Computed values

[r2SCAN] rhombohedral ordered Ba0.5Sr0.5Se0.5Te0.5 [R3m]: directional harmonic mean hole mass ⟨1/mh*⟩⁻¹ = 0.480 mₑ
[r2SCAN+SOC] trigonal ordered Rb0.5K1.5NaP [P3m1]: directional harmonic mean hole mass ⟨1/mh*⟩⁻¹ = 1.220 mₑ